DFT results

When TaTiSi4 (010) in #38 (3.5 Å film) is calculated with PBEsol, the density of states within about 0.2 eV of the Fermi level is 0.973 states/eV per atom.
We ran PBEsol on MoHfN2O2 (110) in #12 (3.7 Å film) (remark: doubtful: the cells may differ in a second way, such as a distortion that only some of them made, so their differences needn't come from the stated change) and found that its calculated smallest direct gap is 1.781 eV.